cubic selenium (Se) in No. 221, point defect Br_Se, 1 in 32 / DFT (r2SCAN) / DOS near EF (about ±0.4 eV) 0.509 states/eV per atom